Calculated properties

We ran drift-diffusion with capture rates from HSE06-corrected PBE levels and PBE couplings on the Te defect in 6e14 cm⁻³ doped Si of thickness 4 µm and found that its log₁₀ of the dark current density J_dark is -18.6 A/cm².